Calculated properties

HSE06 run on monoclinic HfO2, Al–Al complex (AlHf–AlHf), charge -1, spin 1/2, about C1 symmetry, nucleus: O with 1 Al at 1.95 Å and 2 Hf at 2.01 to 2.03 Å, 2.54 Å from the atom with the most spin (remark: this charge is never the stable one) finished: principal ¹⁷O hyperfine value (smallest in size) = 0.04 MHz, principal ¹⁷O hyperfine value (middle in size) = -0.10 MHz, principal ¹⁷O hyperfine value (largest in size) = -18.3 MHz, core-polarization part of the isotropic ¹⁷O hyperfine coupling = 4.83 MHz
HSE06 on r2SCAN geometries run on a-In-Zn-O (cation ratio In:Zn = 5:1), O atom (bonded to 4 In at 2.10 to 2.42 Å), quenched sample no. 6, free of defects (remark: such values missed their lab check; a learned potential made the glass) finished: quadrupole coupling C_Q of ¹⁷O = 3.82 MHz
DD-PBE0 on HSE06 geometries run on monoclinic ZrO2 [P21/c], Ti on Zr's site next to a vacancy of O, charge +1, spin 1/2, on the O site with 3 Zr at a mean 2.09 Å, about C1 symmetry, nucleus: Ti with 6 O at 1.95 to 2.33 Å, part of the defect and with the most spin (remark: not checked against measurements) finished: quadrupole coupling eQVzz/h of ⁴⁷Ti = -37.7 MHz
LAK on r2SCAN geometries run on amorphous Ga-Zn oxide (Ga:Zn = 5:1), O atom (bonded to 1 Ga and 3 Zn; 3.82 Å from the defect) at an O vacancy (charge 0; the missing O was bonded to 1 Ga and 2 Zn; nearest metals Ga at 1.5 Å, Zn at 1.6 Å, Zn at 2.5 Å, Ga at 3.2 Å and Ga at 3.5 Å) (remark: such values missed their lab check; a learned potential made the glass) finished: quadrupole coupling C_Q of ¹⁷O = 2.46 MHz
harmonic transition-state theory on rev-vdW-DF2 run on decomposition of adsorbed CCHCHCHC to adsorbed CHCHC and adsorbed CHC on the Ir(100) surface (remark: this method missed its lab check on barriers) finished: log10 of the forward rate constant in s⁻¹ (200 °C) = 1.4, log10 of the forward rate constant in s⁻¹ (300 °C) = 3.5, log10 of the forward rate constant in s⁻¹ (400 °C) = 4.9, log10 of the backward rate constant in s⁻¹ (300 °C, per site at unit coverages) = 2.1
LAK on r2SCAN geometries run on amorphous 2:1:3 indium-gallium-zinc oxide, In atom (bonded to 5 O; to 6 O without the defect; 2.25 Å from the defect) at an O vacancy (charge 0; the missing O was bonded to 1 In, 1 Ga and 1 Zn; nearest metals Ga at 1.7 Å, Zn at 1.7 Å, In at 2.2 Å, In at 3.0 Å and Zn at 3.3 Å) (remark: such values missed their lab check, which had only other elements; a learned potential made the glass) finished: quadrupole coupling C_Q of ¹¹⁵In = 184 MHz
BEEF-vdW + harmonic transition-state theory on rescaled rev-vdW-DF2 geometries and vibrations run on outward S diffusion at the (100) surface of ferromagnetic Ni, S coverage 1.8 nm⁻², outward, lowest-energy site at 2.15–4.3 Å depth → lowest-energy surface site (remark: not checked against measurements; a host atom moved far off its site; rough, as the saddle is mainly a motion of other atoms; the saddle leads to a state with a displaced host atom; almost no barrier, so only a formal rate) finished: log10 of the rate constant in s⁻¹ (200 °C) = 12.9, log10 of the rate constant in s⁻¹ (300 °C) = 12.9, log10 of the rate constant in s⁻¹ (400 °C) = 12.9
r2SCAN on HSE06 geometries run on sapphire (Al2O3), C–Zn complex (CAl–ZnAl), charge +2, spin 1, about C1 symmetry, nucleus: O with 4 Al at 1.88 to 2.05 Å, 4.48 Å from the atom with the most spin finished: net spin on the atom (in its Voronoi cell) = 0.196 electrons
r2SCAN+rVV10 run on triclinic ordered GeSe0.75S0.25 [P-1], W on the Ge site (WGe), ordered alloy, Wyckoff position 2i with 1 S and 2 Se neighbors at an average distance of 2.53 Å (remark: the spin is unsure) finished: unpaired electrons (charge +1) = 3, unpaired electrons (charge 0) = 2, unpaired electrons (charge -1) = 1, unpaired electrons (charge -2) = 0.0, local moment on the W atom (charge +1, in its PAW sphere) = 2.19 μB, local moment on the W atom (charge 0, in its PAW sphere) = 1.61 μB
harmonic transition-state theory on r2SCAN+rVV10//rev-vdW-DF2 run on reaction AlH2(hfac)* → AlH(hfac)* + H* on Al/Cu-terminated η2-CuAl(001) (axes b < c < a), hfac: hexafluoroacetylacetonate (remark: the same calculation in rev-vdW-DF2 missed its lab check on barriers) finished: log10 of the forward rate constant in s⁻¹ (200 °C) = 5.5, log10 of the forward rate constant in s⁻¹ (300 °C) = 6.8, log10 of the forward rate constant in s⁻¹ (400 °C) = 7.8, log10 of the backward rate constant in s⁻¹ (300 °C, per site at unit coverages) = 7.5, log10 of the reaction probability per collision from the gas (300 °C) = 0.0
RPBE//rev-vdW-DF2 run on reaction SiH4* → SiH3* + H* on Si-terminated tetragonal MoSi2(112) precovered with 3.6 (Cp) per nm², lateral cell area: 1.65 nm² (remark: the barrier may be too high, as the path starts above the reactants' lowest state; the layer rearranges into a higher form than its reference, and a lower one may exist; the search may have missed a lower arrangement of the layer; the reactant is unbound in this method, so this means little) finished: activation barrier from the adsorbed reactant = 1.43 eV
PBEsol on r2SCAN+rVV10 geometries run on M-phase (P21/c) HfO2 (111) film with 6 layers of metal ions and vacuum on both sides, bare, 1 Ti replacing Hf per 49 Å² cell, dopants in the outermost cation layer of the film (remark: not checked against measurements) finished: solution energy (taking up rutile TiO2 and giving off monoclinic HfO2) = -0.074 eV per Ti, change on doping in the vacuum-level step (face near the dopants minus far face) = 0.23 eV
HSE06 ΔSCF on r2SCAN+rVV10 geometries run on a-SiO2 (4.1 F/nm²), N atom (bonded to 2 C and Hf, and to Si of the surface) of intact adsorbed HfCp(NMe2)3, adsorbed at a surface density of 0.69 × 10¹⁴ per cm² (remark: not checked against measurements; one small patch, and a learned potential made the glass; the surface is metastable, as it has a lower form) finished: core-level N 1s binding-energy shift (relative to N bonded to 2 C and Hf in gaseous HfCp(NMe2)3, a mean over 3 such atoms) = 2.21 eV
ωB97X-D3(BJ) run on product complex of the gas-phase ligand exchange Co(Me-amd)2 + AlH3 → CoH(Me-amd) + AlH2(Me-amd), quartet; Me-amd: N,N'-dimethylacetamidinate finished: Co-N distance (bond that the reaction breaks) = 2.02 Å, Co-N Mayer bond order (bond that the reaction breaks) = 0.46, Al-H distance (bond that the reaction breaks) = 4.09 Å, Al-H Mayer bond order (bond that the reaction breaks) = 0.00, Co-H distance (bond that the reaction forms) = 1.60 Å, Co-H Mayer bond order (bond that the reaction forms) = 1.01
binary-encounter-Bethe (BEB) theory on G0W0 levels//ωB97X-D3(BJ) run on gaseous ReCl, name: rhenium monochloride (remark: not checked against measurements; a ground state's spin is unsure) finished: electron-impact ionization rate coefficient (Maxwellian electrons, kT = 2 eV) = 9e-16 m³/s, electron-impact ionization rate coefficient (Maxwellian electrons, kT = 3 eV) = 5e-15 m³/s, electron-impact ionization rate coefficient (Maxwellian electrons, kT = 5 eV) = 2.4e-14 m³/s, electron-impact ionization rate coefficient (Maxwellian electrons, kT = 10 eV) = 9.6e-14 m³/s
r2SCAN+rVV10 run on β-Si3N4(0001) with 6.0 NH2 and 6.0 NH per nm², band of the N-H stretch of hydrogen-bonded NH2 bonded to Si (the lower in wavenumber of 2 such; one mode per cell) at the reacting site before the step N-Hf(NH2)(NMe2)2* + NH3 → N-Hf(NH2)2(NMe2)* + HNMe2 (earlier: Hf(NMe2)4 binds at N-H and loses NMe2 as HNMe2, then NH3 replaces the grafted group's NMe2 with NH2, releasing HNMe2), 1.5 nm² cell (remark: not checked against measurements) finished: infrared intensity (per cell, field normal to the surface) = 89 km/mol
r2SCAN on r2SCAN+rVV10 geometries run on bare (111)-oriented aluminum surface, Zn atom (bonded to 7 Al of the surface) of the adsorbed product of the step ZnEt* → Zn* + Et* (earlier: ZnEt2 dissociates at its bond to Et), adsorbed at a surface density of 0.91 × 10¹⁴ per cm² (remark: the product may have lower forms) finished: Bader charge of Zn (ground state) = -1.20 e, Bader charge of Zn (with the core hole, counting its charge) = -1.42 e, adsorbate's gain of Bader electrons with the core hole (which overstates the charge transfer) = 1.21
r2SCAN-D4//ωB97X-D3(BJ) run on gas-phase protolysis Pt(MeCp)(CH3)3 + CH3SH → Pt(CH3S)(MeCp)(CH3)2 + CH4 (remark: the same calculation in ωB97M-V missed its lab check on activation energies) finished: activation enthalpy at 298 K (from separated reactants, singlet path) = 100.8 kJ/mol
r2SCAN+rVV10 run on isolated platinum adatom on the (110) surface of copper subjected to 1.5% tensile biaxial strain finished: energy change on exchange with a surface atom = -0.347 eV
TASK run on substitutional In on the Si site near the a-SiO2/a-InGaZnO4 interface, model 2, at a depth of 0.3 Å in amorphous SiO2 from interface 1, 4-fold coordinated by O (remark: one site in one model; one charge is only metastable; the same calculation in HSE06 missed its lab check) finished: transition level above valence band of amorphous InGaZnO4 (0/-1) = -0.14 eV
r2SCAN+rVV10 run on clean GaN(11-20), neutral Be atom on Ga's site, 1.14 nm² cell finished: mean length of the Be atom's bonds to the host (in the top atomic layer) = 1.66 Å, mean length of the Be atom's bonds to the host (in the second atomic layer) = 1.79 Å, mean length of the Be atom's bonds to the host (in the third atomic layer) = 1.83 Å, mean length of the Be atom's bonds to the host (in the fourth atomic layer) = 1.82 Å, mean length of the Be atom's bonds to the host (in the fifth atomic layer) = 1.83 Å
HISS run on one F atom replacing one O atom in amorphous In-Ga oxide (In:Ga atomic ratio 1:1), O site, originally CN = 3 with r(O–In) = 2.05, 2.06, 2.09 Å (remark: a learned potential made the glass; not checked against measurements; one site in one model) finished: Fermi level, counted upwards from the conduction band minimum, at which the ion takes two electrons and parts into a neutral O vacancy and a distant ion (charge +1) = 0.09 eV
optB88-vdW//rev-vdW-DF2 run on reaction Ru(Me-amd)* → Ru* + Me-amd* on Ru(10-15) precovered with 13.3 O per nm², 1.35 nm² cell, Me-amd: N,N'-dimethylacetamidinate (remark: the same calculation in rev-vdW-DF2 missed its lab check on clean surfaces' barriers; the layer rearranges into a higher form than its reference, and a lower one may exist; the search may have missed a lower arrangement of the layer; no saddle, and the path may rise further; the top lies below the separated reactants or products) finished: energy of the proposed path's top above the separately adsorbed products = -0.01 eV
DD-PBE0 on HSE06 geometries run on cubic Y2O3, Al–Ca complex (AlY–CaY), charge 0, spin 1/2, on the Y site with 6 O at a mean 2.28 Å and the Y site with 6 O at a mean 2.28 Å, about C1 symmetry, nucleus: Al with 4 O at 1.83 to 1.88 Å, part of the defect, 2.86 Å from the atom with the most spin (remark: a lower, rearranged state exists; the isotropic part lacks core polarization) finished: isotropic ²⁷Al hyperfine coupling a = -6.42 MHz, axial ²⁷Al hyperfine coupling b (A∥ = a + 2b) = 0.38 MHz